Calculated properties

| Crystal | Functional | Remark | Hole barrier [eV] |
|---|---|---|---|
| amorphous LaScO3 on 4H-SiC | r2SCAN with hybrid band edges | a learned potential made the glass | 2.288 |
| crystalline Nb3MoC4 on amorphous HfO2 with 2 O/nm² between them | r2SCAN with HSE06 band edges | a learned potential made the glass; doubtful | 2.907 |